Calculated properties

compound; symmetry; system; theory; remark; substitutional energy [eV]
monoclinic Ca2FeN2; C2/m; nitrogen-site sulfur (S_N) (next to 2 Fe), 1 out of 12; MACE-MPA-0 (machine-learned potential); not the ground state; -0.31
cubic IrRhY2; Fm-3m; iridium-site nickel (Ni_Ir), 1 out of 8; DFT (r2SCAN); -; 1.21
Co3Si2; P-3m1; Sb substituting for Si, 1 in 12; DFT (r2SCAN); doubtful; 2.52
ZnTe; P6422; Mo substituting for Zn, 1 in 12; hybrid DFT (HSE06); doubtful: it includes the strain energy of another functional's geometry; 2.39
PtTe6V2; -; tellurium-site chlorine (Cl_Te) (next to 1 Pt and 2 V) in a sheet, 1 out of 18; DFT (r2SCAN); -; -1.29
Nb2MoNi; P4/mmm; Ta substituting for Nb, 1 in 16; hybrid DFT (HSE06); doubtful: the result may have an error that comes from the set-up or the analysis; -0.47
triclinic Cd7Se3Te4; P1; tellurium-site bromine (Br_Te) (site 2 of 4), 1 out of 8; PET-OMat-S (machine-learned potential); -; -0.24
Al8As5Sb3; P1; Te substituting for Sb (site 3 of 3), 1 in 6; DFT (r2SCAN); -; 0.54
Hf3ZrSSe7; P3m1; Sb substituting for Se (site 7 of 7), 1 in 21; r2SCAN+D3(BJ); -; 2.97
half-Heusler CoSnTa; -; tin-site lead (Pb_Sn), 1 out of 8; optPBE-vdW; -; 1.18
monoclinic BiLaLi2Se4; P2/m; selenium-site antimony (Sb_Se) (next to 2 Bi, 1 La and 3 Li), 1 out of 16; BLYP; doubtful: it includes the strain energy of another functional's geometry; 1.89
orthorhombic GaLaO3; -; gallium-site aluminum (Al_Ga), 1 out of 8; PET-OMat-S (machine-learned potential); -; -3.02